We ran HSE on the vacancy-sulfur pair ($\mathrm{v_{Si}}$–$\mathrm{S_{Si}}$) in diamond cubic elemental silicon (net magnetization 0 μB (q = 0), 1 μB (q = -1)) (remark: the spin is unsure; the carrier changes its orbital on the way; such barriers missed their lab check, and real ones can be far lower) and found that its classical thermal barrier for electron capture from the 1D configuration-coordinate model, starting charge state 0 is 0.02 eV and its activation barrier for capture of an electron at charge 0, Marcus model is 0.01 eV. We ran DD-r2SCAN on a manganese atom occupying a gallium lattice site ($\mathrm{Mn_{Ga}}$) in monoclinic gallia (at the Ga site with 6 O neighbors (average distance 2.00 Å), spin moment 4 μB in the 0 charge state and 5 μB in the -1 charge state) (remark: such barriers missed their lab check, and real ones can be far lower) and found that its classical thermal barrier for electron capture from the 1D configuration-coordinate model, starting charge state 0 is 0.00 eV and its activation barrier for capture of an electron at charge 0, Marcus model is 0.01 eV. We ran HSE on a nitrogen vacancy defect ($\mathrm{v_{N}}$) in wurtzite aluminium nitride (P6$_3$mc, #186) (net magnetization 0 μB (q = +3), 1 μB (q = +2)) (remark: such barriers missed their lab check, and real ones can be far lower) and found that its classical hole-capture energy barrier from the crossing of the configuration-coordinate curves, initial charge +2 is 0.02 eV and its activation barrier for capture of a hole at charge +2, Marcus model is 0.02 eV. We ran HISS on O on Ge's site in diamond-cubic Ge (Fd-3m) (net spin 1 μB at charge -1 and 0 μB at charge -2) (remark: it has rearranged away from the named sites; such barriers missed their lab check, and real ones can be far lower) and found that its classical thermal barrier for electron capture from the 1D configuration-coordinate model, starting charge state -1 is 0.04 eV, its activation barrier for capture of an electron at charge -1, Marcus model is 0.03 eV and its activation barrier for capture of a hole at charge -2, Marcus model is 0.70 eV.